First-principles data

monoclinic ordered Sn1.5Ge0.5SiN4 (space group #5), under uniaxial strain of +0.8% in the [010] direction by PBE → calculated band gap 0.87 eV